Simulation summary

* La2PtCu3Ge4 [P-4m2]: r2SCAN mean interband ε2 from 800 to 2500 nm 32
* Ti4NbMn [C2/m]: r2SCAN mean interband ε2 from 800 to 2500 nm 46
* InHf4N2S [P-6m2]: r2SCAN mean interband ε2 from 800 to 2500 nm 38
* HfPt5Zn2 [I4/mmm]: r2SCAN mean interband ε2 from 800 to 2500 nm 25
* Sr3Rh2Sb3 [Cmcm]: r2SCAN+rVV10 mean interband ε2 from 800 to 2500 nm 18
* Hf2SnB [P63/mmc]: r2SCAN mean interband ε2 from 800 to 2500 nm 25
* Mg4Pt2GaAl [P-6m2]: r2SCAN mean interband ε2 from 800 to 2500 nm 14
* RhCuAuIn [Pmmm]: r2SCAN mean interband ε2 from 800 to 2500 nm 32
* CrFeRh2 [Pmmm]: r2SCAN mean interband ε2 from 800 to 2500 nm 65
* titanium diantimonide [Pnma]: r2SCAN mean interband ε2 from 800 to 2500 nm 30
* ZnGa2Bi2 [P4/mbm]: r2SCAN mean interband ε2 from 800 to 2500 nm 69
* CaMn6Ge6 [P6/mmm]: r2SCAN mean interband ε2 from 800 to 2500 nm 28